An O interstitial complexed with a Ti substitutional on Si in 4H-silicon carbide (4H polytype, charge +1, spin 1/2, on the quasi-cubic site of Si, about Cs symmetry, nucleus: Si with 4 C at 1.87 to 1.91 Å, 4.75 Å from the atom with the most spin) was studied in DFT-HSE06 (remark: the isotropic part lacks core polarization), where its smallest-magnitude principal value of the ²⁹Si hyperfine tensor equals -13.0 MHz, its intermediate-magnitude principal value of the ²⁹Si hyperfine tensor equals -13.3 MHz and its ²⁹Si principal hyperfine coupling constant of largest magnitude equals -22.9 MHz.